Simulation summary

cubic Cs3SO4F (P-43m) / SevenNet-l3i5 (machine-learned potential) / lowest zone-centre optic mode frequency (negative when imaginary): 22.82 cm⁻¹
triclinic C4H6Cl10Si4 (P-1), at 8 gigapascals / PET-OMAD-S+D3(BJ) (machine-learned potential) / lowest zone-centre optic mode frequency (negative when imaginary): 95.74 cm⁻¹
orthorhombic BaSrAu3Pb4As (Pmm2) / SevenNet-0 (machine-learned potential) / lowest zone-centre optic mode frequency (negative when imaginary): -27.99 cm⁻¹
Mn4CoPtNi4 (P4/m) / r2SCAN+rVV10 (remark: not the ground state; doubtful: it relaxed to a cell whose proportions differ from the given one's by over 8%) / lowest zone-centre optic mode frequency (negative when imaginary): 131.7 cm⁻¹
hexagonal TaGe (P63/mmc) / r2SCAN / lowest zone-centre optic mode frequency (negative when imaginary): 43.63 cm⁻¹
MoCoSi (Pnma) / PET-OMat-S (machine-learned potential) / lowest zone-centre optic mode frequency (negative when imaginary): 139.3 cm⁻¹
orthorhombic Ta2Ir5Co (Amm2) / PET-OMat-S (machine-learned potential) / lowest zone-centre optic mode frequency (negative when imaginary): 90.76 cm⁻¹
orthorhombic ZrTiMo2Si2 (Pmn21) / PBEsol / lowest zone-centre optic mode frequency (negative when imaginary): 128.9 cm⁻¹
cubic ScInBr6 (Fm-3m) / PET-MAD-S 1.6+D3(BJ) (machine-learned potential) / lowest zone-centre optic mode frequency (negative when imaginary): -57.25 cm⁻¹
hexagonal CoNiMn2 (P-6m2) / MACE-MPA-0 (machine-learned potential) / lowest zone-centre optic mode frequency (negative when imaginary): 60.47 cm⁻¹
cubic zirconium dodecaboride (ZrB12) (Fm-3m), +2.4% isotropic strain within the (111) plane / CHGNet 0.3.0 (machine-learned potential) / lowest zone-centre optic mode frequency (negative when imaginary): -99.28 cm⁻¹
MnGeO3 (R32) / SevenNet-l3i5 (machine-learned potential) (remark: not the ground state) / lowest zone-centre optic mode frequency (negative when imaginary): 112.5 cm⁻¹